Calculated properties

formula; theory; Mo-N distance in the transition state (breaking bond) [Å]; magnitude of the transition state's imaginary frequency (rigid slab) [cm-1]; net Bader charge on the adsorbate in the transition state [e]; zero-point correction to the forward barrier [eV]
the reaction Mo(CH3C(CH2)(CH3)N)((CH3)3CN)(N(CH3)2)2* → Mo((CH3)3CN)(N(CH3)2)2* + CH3C(CH2)(CH3)N* on Mo/N-terminated β-Mo2N(001); rev-vdW-DF2; 3.41; 77; -1.79; 0.00